Computed values

Q: What does DD-r2SCANH give for BiCdCl₆Rb in P312?
A: The calculated band gap is 6.50 eV.